Computed values

According to r2SCAN, P on the Al site at the Σ3 (111)[1-10] symmetric tilt grain boundary of CsCl-type NiAl (solute coverage 3.52 atoms/nm²) has a min. P-Ni interatomic distance, d_min of 2.26 Å, a Bader partial charge on the P solute of -0.55 e and a solute-induced expansion normal to the boundary (relative to the clean boundary) of 0.03 Å.